RuOsGe3 (Pnc2) | r2SCAN, of the electrons alone, at long wavelengths | Δn: 0.202 | RI: 4.646
monoclinic KBr2Cl (C2/m, no. 12) | r2SCAN, of the electrons alone, at long wavelengths | Δn: 1.406 | RI: 2.077
KSbS2 (C2/c) | r2SCAN, of the electrons alone, at long wavelengths | Δn: 0.708 | RI: 2.310
celestine (strontium sulphate) | r2SCAN, of the electrons alone, at long wavelengths | Δn: 0.012 | RI: 1.646 [measured: size of the birefringence 0.009 (celestine, at 589 nm, gamma minus alpha), refractive index 1.622 (celestine)]
Be2B3P7O24 (P2/c) | r2SCAN, of the electrons alone, at long wavelengths | Δn: 0.013 | RI: 1.622
Tl2HgGeTe4 (I-42m) | r2SCAN, of the electrons alone, at long wavelengths | Δn: 0.190 | RI: 3.760
monoclinic ZnAsP (P21, no. 4) | HSE06, of the electrons alone, at long wavelengths | Δn: 0.164 | RI: 2.920
monoclinic LiBePdBr5 (P21/m, no. 11) | r2SCAN, of the electrons alone, at long wavelengths | Δn: 0.479 | RI: 2.009
orthorhombic K2NiS2 (Immm, no. 71) | r2SCAN, of the electrons alone, at long wavelengths | Δn: 0.846 | RI: 2.263
tetragonal Ba4P2O (I4mm, no. 107) | r2SCAN, of the electrons alone, at long wavelengths | Δn: 0.046 | RI: 2.707
monoclinic BiOBr2 (C2/m, no. 12) | r2SCAN, of the electrons alone | Δn: 0.392 | RI: 2.321
orthorhombic TeO2 (tellurium(IV) oxide) (P212121, no. 19) | r2SCAN, of the electrons alone, at long wavelengths | Δn: 0.117 | RI: 2.188 [measured: TeO2 (paratellurite, P41212): refractive index 2.41 (single crystal); TeO2 (tellurite, Pbca): size of the birefringence 0.35 (single crystal, at 671 nm)]
cubic IrSbTe (P213, no. 198) | r2SCAN, of the electrons alone, at long wavelengths | Δn: 0.000 | RI: 4.207
antifluorite disodium oxide | r2SCAN, of the electrons alone, at long wavelengths | Δn: 0.000 | RI: 1.685
rhombohedral Ba2CaB6O12 (R-3, no. 148) | HSE06, of the electrons alone, at long wavelengths | Δn: 0.121 | RI: 1.619
LuOF (R-3m) | r2SCAN, of the electrons alone, at long wavelengths | Δn: 0.146 | RI: 1.752
monoclinic TlBiCl4 (P2/c, no. 13) | r2SCAN, of the electrons alone, at long wavelengths | Δn: 0.101 | RI: 1.977
ThNBr (P4/nmm) | r2SCAN, of the electrons alone, at long wavelengths | Δn: 0.187 | RI: 2.389
rhombohedral Th3N4 (trithorium tetranitride) (R-3m, no. 166) | r2SCAN, of the electrons alone, at long wavelengths | Δn: 0.078 | RI: 2.846
LiSr3TaO6 (R-3c) | HSE06, of the electrons alone, at long wavelengths | Δn: 0.023 | RI: 1.874
orthorhombic RbKPdTe2 (Imm2, no. 44) | r2SCAN, of the electrons alone, at long wavelengths | Δn: 1.377 | RI: 2.578
trigonal RbIn(SeO3)2 (P-3m1, no. 164) | HSE06, of the electrons alone, at long wavelengths | Δn: 0.125 | RI: 1.626
orthorhombic LaO(IO3) (Pca21, no. 29) | r2SCAN, of the electrons alone, at long wavelengths | Δn: 0.096 | RI: 2.054
GaOBr (Pmmn) | r2SCAN, of the electrons alone | Δn: 0.249 | RI: 1.982
rhombohedral MgCN2 (magnesium carbodiimide) (R-3m, no. 166) | HSE06, of the electrons alone, at long wavelengths | Δn: 0.505 | RI: 1.785
monoclinic NbOF3 (niobium oxide trifluoride) (Cm, no. 8) | r2SCAN, of the electrons alone | Δn: 0.301 | RI: 1.749
monoclinic K10Na9Cl19 (C2/m, no. 12) | r2SCAN, of the electrons alone, at long wavelengths | Δn: 0.003 | RI: 1.532
monoclinic B2O3 (boric oxide) (C2, no. 5) | r2SCAN, of the electrons alone, at long wavelengths | Δn: 0.124 | RI: 1.431 [measured: B2O3 (amorphous): refractive index 1.463 (at 589 nm); B2O3 (hexagonal, P3121): size of the birefringence 0.033]
orthorhombic BaB2Se6 (Cmce, no. 64) | r2SCAN, of the electrons alone, at long wavelengths | Δn: 0.167 | RI: 2.435
orthorhombic BiSeCl (bismuth selenide chloride) (Pnma, no. 62) | r2SCAN, of the electrons alone, at long wavelengths | Δn: 0.733 | RI: 2.929
trigonal AgBiCdSe3 (P3m1, no. 156) | r2SCAN, of the electrons alone, at long wavelengths | Δn: 0.219 | RI: 4.002
monoclinic BaCd2I6 (P2/c, no. 13) | r2SCAN, of the electrons alone, at long wavelengths | Δn: 0.075 | RI: 2.010